The (100) surface of Pt5Sn (C2/m) (8.3 Å film) was studied in DFT (PBEsol), where its surface formation energy equals 2.01 J/m^2. Within DFT (PBEsol), a (010) slab of monoclinic Ga₂SSe₂ (Cm) (film 7.5 angstroms in thickness) is found to have a surface formation energy of 0.40 J/m^2. Within r2SCAN+rVV10, a (100) slab of orthorhombic Al₃As₂Sb (Pmn2₁) (film 12.4 angstroms in thickness) (remark: doubtful: it includes the strain energy of another functional's geometry) is found to have a surface formation energy of 0.84 J/m^2. The (100) surface of Sr3As2 (Immm) (13.7 Å film) was studied in DFT (PBEsol), where its surface formation energy equals 0.75 J/m^2. A (112̄0) slab of hexagonal Ta₄SnC₂As (P6̄m2) (film 8.1 angstroms in thickness) was studied in PET-MAD-S 1.6 (machine-learned potential), where its surface formation energy equals 2.30 J/m^2. A (101) slab of tetragonal CuHfP₂ (P4/nmm) (film 9.9 angstroms in thickness) was studied in HSE06 hybrid DFT (remark: doubtful: it includes the strain energy of another functional's geometry), where its surface formation energy equals 1.37 J/m^2. Within SevenNet-0 (machine-learned potential), a (010) slab of orthorhombic In₂O₃ (Pbcn) (film 5.5 angstroms in thickness) is found to have a surface formation energy of 1.06 J/m^2. The (10-10) surface of β-Nb2C (P-31m) (20.2 Å film) was studied in rev-vdW-DF2 (remark: doubtful: it includes the strain energy of another functional's geometry), where its surface formation energy equals 3.28 J/m^2.